First-principles data

When Pt2 S2 Se4 Ti1 (space group P3m1) (at 2 gigapascals) is calculated with r2SCAN+D3(BJ), the DOS within ~0.2 eV of EF is 0.196 states/eV per atom. When C1 Hf1 S1 Ta1 (space group P6̄m2) is calculated with HISS, the DOS within ~0.2 eV of EF is 0.268 states/eV per atom. We ran HSE03 on C1 In1 Nb1 Ta1 (space group P6̄m2) and found that its DOS within ~0.2 eV of EF is 0.362 states/eV per atom. We ran r2SCAN+SOC on ordered CdS₀.₂₅Se₀.₅Te₀.₂₅ (space group R3m) and found that its DOS within ~0.2 eV of EF is 0.121 states/eV per atom. When Al1 Pd1 Si2 Sr1 (space group I4̄m2) is calculated with r2SCAN, the DOS within ~0.2 eV of EF is 0.231 states/eV per atom, the Drude plasma energy ħω_p averaged over directions is 4.436 eV, the basal-plane Drude plasma energy ħω_p is 4.770 eV, the free-carrier plasma energy in the c direction is 3.677 eV, the ρ0λ averaged over transport directions is 19.63 10⁻¹⁶ Ω m² and the basal-plane resistivity scaling figure of merit (ρ0λ) is 17.59 10⁻¹⁶ Ω m². When Mg1 Sn1 Te2 (space group R3̄m) (at 0.5 gigapascals) is calculated with rSCAN, the DOS within ~0.2 eV of EF is 0.017 states/eV per atom. We ran TM on Pd7Co (space group Fm-3m) and found that its DOS within ~0.2 eV of EF is 1.491 states/eV per atom, its spin polarization around the Fermi energy is -59.25 % and its largest on-site spin moment is 2.210 Bohr magnetons. We ran MS-B86bl on WTi (space group Fd-3m) and found that its DOS within ~0.2 eV of EF is 1.487 states/eV per atom. We ran TM on RuRhPtAl3 (space group Amm2) (-3% biaxial strain in the (001) plane) and found that its DOS within ~0.2 eV of EF is 0.203 states/eV per atom. When ordered NiIn₀.₂₅Al₀.₇₅ (space group P4/mmm) is calculated with r2SCAN, the DOS within ~0.2 eV of EF is 0.401 states/eV per atom. We ran HISS on Fe3 Ga1 Ir4 (space group P4/mmm) and found that its DOS within ~0.2 eV of EF is 0.179 states/eV per atom, its spin polarization around the Fermi energy is -42.36 % and its largest on-site spin moment is 3.739 Bohr magnetons. When Hf1 Mo2 N4 Nb1 (space group P2/m) is calculated with AM05, the DOS within ~0.2 eV of EF is 0.405 states/eV per atom. When MgY2Ag (space group Fm-3m) is calculated with HSE06, the DOS within ~0.2 eV of EF is 0.661 states/eV per atom and the mean Fermi speed is 5.146 10⁵ m/s. We ran PBEsol on Ge2 Nb2 Y1 Zr1 (space group P4mm) and found that its DOS within ~0.2 eV of EF is 0.740 states/eV per atom, its c11 is 158.8 GPa, its c12 is 161.1 GPa, its c13 is 71.53 GPa, its c33 is 248.6 GPa and its c44 is 78.36 GPa. We ran LDA (VWN) on Hf1 La1 Ni1 (space group P4/nmm) and found that its DOS within ~0.2 eV of EF is 0.899 states/eV per atom. We ran WC+SOC on Ga1 Nb1 Ti2 (space group Fm3̄m) and found that its DOS within ~0.2 eV of EF is 0.833 states/eV per atom and its mean Fermi speed is 3.700 10⁵ m/s. We ran r2SCAN+SOC on C1 N1 V1 Zr1 (space group R3m) and found that its DOS within ~0.2 eV of EF is 0.439 states/eV per atom. We ran HISS on β-MoNi₄ ((001)-plane biaxial strain: +3%, cell clamped out of plane) and found that its DOS within ~0.2 eV of EF is 0.530 states/eV per atom, its total energy per atom referenced to zero strain is 30.91 meV/atom and its half-trace of the in-plane stress tensor (compression negative) is 13.77 GPa. We ran LDA on CrB-type NiB ([010]–[100] shear strain: +1.5%) and found that its DOS within ~0.2 eV of EF is 0.277 states/eV per atom, its mean Fermi speed is 4.646 10⁵ m/s, its total energy per atom referenced to zero strain is 0.785 meV/atom and its shearing stress is 2.185 GPa. When Al3 Pt1 (space group Pm3̄m) is calculated with mBEEF, the DOS within ~0.2 eV of EF is 0.425 states/eV per atom and the mean Fermi speed is 6.930 10⁵ m/s. We ran r2SCAN+SOC on La2PdIrMg4 (space group Amm2) and found that its DOS within ~0.2 eV of EF is 0.567 states/eV per atom. When Pt1 Ta2 W1 (space group P4/mmm) (at the lattice parameters of WMo₂Pt) is calculated with rev-vdW-DF2, the DOS within ~0.2 eV of EF is 1.110 states/eV per atom. We ran PBEsol on Al1 As1 C2 Ta4 (space group P6̄m2) and found that its DOS within ~0.2 eV of EF is 0.344 states/eV per atom, its arithmetic mean of the Voigt and Reuss shear moduli is 127.9 GPa, its E_Hill is 320.0 GPa, its c11 is 353.3 GPa, its c12 is 106.3 GPa and its c13 is 170.2 GPa. We ran MN12-SX on purple plague (AuAl2) (space group Fm-3m) (+1.2% biaxial strain in the (001) plane) and found that its DOS within ~0.2 eV of EF is 0.274 states/eV per atom and its mean Fermi speed is 11.96 10⁵ m/s. We ran LDA (VWN) on C1 N1 Zr4 (space group Cmmm) and found that its DOS within ~0.2 eV of EF is 0.658 states/eV per atom. We ran HSE06 on Co3InAl2 (space group P4/mmm) and found that its DOS within ~0.2 eV of EF is 0.249 states/eV per atom, its arithmetic mean of the Voigt and Reuss shear moduli is 115.3 GPa, its E_Hill is 285.3 GPa, its c11 is 339.4 GPa, its c12 is 90.00 GPa and its c13 is 121.5 GPa. When Cd1 O1 Sc2 Zr1 (space group P4/mmm) is calculated with MS2, the DOS within ~0.2 eV of EF is 0.534 states/eV per atom. When Al3 La1 (space group Pmmn) is calculated with r2SCAN, the DOS within ~0.2 eV of EF is 0.325 states/eV per atom and the structural energy difference relative to the P63/mmc form is 54.82 meV/atom. We ran r2SCAN+rVV10 on In1 S1 Y2 (space group R3̄m) (at the lattice parameters of Sc₂InS) and found that its DOS within ~0.2 eV of EF is 0.428 states/eV per atom. When Sr2Au2ZnSi5 (space group Amm2) (+0.5% uniaxial strain along [100]) is calculated with mBEEF, the DOS within ~0.2 eV of EF is 0.360 states/eV per atom, the total energy per atom referenced to zero strain is 0.091 meV/atom and the σ_uniaxial (tensile > 0) is 0.391 GPa. We ran GW (G0W0@PBEsol) on Mo1 V1 W2 (space group Fm3̄m) and found that its DOS within ~0.2 eV of EF is 0.370 states/eV per atom and its mean Fermi speed is 6.909 10⁵ m/s. We ran r2SCAN on Ir2 Pt1 Rh1 (space group Pmm2) and found that its DOS within ~0.2 eV of EF is 1.029 states/eV per atom, its mean Fermi speed is 4.638 10⁵ m/s, its Drude plasma energy ħω_p averaged over directions is 7.827 eV and its ρ0λ averaged over transport directions is 5.086 10⁻¹⁶ Ω m².